Calculated properties

Q: What does PBEsol give for BiAlO3 (space group Amm2)?
A: The formation energy is -2.15 eV/atom.

Task: estimate the WC result for NaCdTeI (space group R3m).
Answer: formation energy -0.75 eV/atom

Task: estimate the r2SCAN result for MoLi3O3F3 (space group R3) (+2% biaxial strain in the (0001) plane).
Answer: lowest optical phonon at the zone centre (negative if imaginary) 154.5 cm⁻¹, mean electronic relative permittivity 2.803, long-wavelength refractive index (mean over directions) 1.674 and birefringence (extraordinary less ordinary index) -0.131

Task: estimate the GLLB-SC result for silver gallium telluride (space group I-42d) (+3.6% shear strain between [100] and [001]).
Answer: calculated smallest direct gap 0.748 eV
In experiments on unstrained AgGaTe2 (chalcopyrite, I-42d), the band gap is 1.31 eV (300 K, direct).

Task: estimate the r2SCAN result for BiNaK2 (space group F-43m) (on the lattice of K2NaSb).
Answer: calculated smallest direct gap 0.818 eV

Task: estimate the GW (G0W0 from r2SCAN) result for AlCd2NaSe4 (space group I-4) (at 2 GPa).
Answer: calculated band gap 2.89 eV

Q: What does PBEsol+DMFT give for Al4Ir2Rh (space group R-3m)?
A: The largest lasting moment of a d shell in the paramagnet is 0.033 μB, the largest instantaneous moment of a d shell is 1.119 μB and the mass enhancement of the quasiparticles is 1.018.

Task: estimate the r2SCAN result for keutschite (Cu2AgAsS4).
Answer: mean electron effective mass 0.11 m_e

Task: estimate the PBEsol result for Rb2LuScS4 (space group P2/m).
Answer: lowest optical phonon at the zone centre (negative if imaginary) 65.48 cm⁻¹, mean electronic relative permittivity 5.527 and long-wavelength refractive index (mean over directions) 2.351

Q: What does r2SCAN give for CuPtTi (space group P-6m2)?
A: The calculated band gap is 0.00 eV.

Q: What does r2SCAN give for Zn2Ga3InO8 (space group R-3m)?
A: The density is 6.339 g/cm³, the mean distance to the nearest neighbour is 2.000 Å, the lattice constant a is 5.946 Å, the lattice constant c is 14.96 Å and the mean distance from the In site to its 6 nearest neighbours is 2.133 Å.

Task: estimate the TASK result for gallium orthoarsenate (space group Cmmm).
Answer: hole mass (harmonic mean over directions) 1.342 m_e

Q: What does PBEsol give for CuIrBa2 (space group Amm2)?
A: The density is 7.808 g/cm³, the mean distance to the nearest neighbour is 2.759 Å, the lattice constant a is 4.564 Å, the lattice constant b is 4.569 Å, the lattice constant c is 10.82 Å and the mean distance from the Ir site to its 2 nearest neighbours is 2.464 Å.

Task: estimate the rev-vdW-DF2 result for FeNbO4 (space group F222).
Answer: net magnetic moment 0.00 μB/atom

Task: estimate the HSE06 result for InCu2TlCl6 (space group R-3) (at 1 GPa) (remark: without LO-TO splitting).
Answer: highest zone-center phonon frequency 290 cm-1

Task: estimate the HSE06 result for HgHf2Ti (space group P4/mmm) (on the lattice of MgHf2Ti) (remark: without LO-TO splitting).
Answer: highest zone-center phonon frequency 220 cm-1

Task: estimate the PET-OMat-S (machine-learned potential) result for W2TaHfSi2 (space group Fmm2).
Answer: lowest optical phonon at the zone centre (negative if imaginary) 93.32 cm⁻¹

Task: estimate the LDA result for ScZrRhCu (space group F-43m) (at 3 GPa).
Answer: volume 16.0 Å³/atom

Q: What does PET-OMAD-S (machine-learned potential) give for TaSi3Ge4 (space group R3m)?
A: The bulk modulus is 79 GPa.

Q: What does PBEsol give for GaAuSiSe4 (space group I-4)?
A: The lowest optical phonon at the zone centre (negative if imaginary) is 33.30 cm⁻¹.

Q: What does WC give for NiCdOS (space group P4/nmm) (remark: doubtful: it includes the strain energy of another functional's geometry)?
A: The formation energy is -0.51 eV/atom.

Task: estimate the PBEsol result for AlZnCuIr (space group I-4m2).
Answer: calculated band gap 0.00 eV

Task: estimate the SevenNet-0 (machine-learned potential) result for CuHfN2 (space group P3m1).
Answer: lowest optical phonon at the zone centre (negative if imaginary) -47.68 cm⁻¹

Task: estimate the r2SCAN result for L12 Pd3V.
Answer: net magnetic moment 0.36 μB/atom

Q: What does EAM (force field) give for AlNi4 (space group I4/m)?
A: The volume is 11.8 Å³/atom.

Q: What does r2SCAN+rVV10 give for AlNb (space group Cm) (remark: doubtful: it includes the strain energy of another functional's geometry)?
A: The formation energy is -0.30 eV/atom.

Task: estimate the r2SCAN+SOC result for GaRu2Cr (space group Fm-3m).
Answer: density of states within about 0.2 eV of the Fermi level 1.119 states/eV per atom, largest spin moment on one atom 2.052 μB and largest orbital moment on one atom, in size 0.030 μB

Q: What does HSE06 give for ordered ScTe0.5S0.5 (space group R3m) (+2% biaxial strain in the (11-20) plane, other dimensions held)?
A: The calculated band gap is 0.00 eV.

Task: estimate the HSE06 result for ZrSiN2O (space group Cc).
Answer: calculated smallest direct gap 4.691 eV

Task: estimate the BEEF-vdW result for Sn2SrBa3S8 (space group C2).
Answer: calculated band gap 2.52 eV

Q: What does HSE12 give for Mn2PtNi9 (space group P-3m1)?
A: The calculated band gap is 0.00 eV.

Task: estimate the r2SCAN+D3(BJ)-ATM result for strontium orthosilicate (space group Fddd).
Answer: mean electron effective mass 0.43 m_e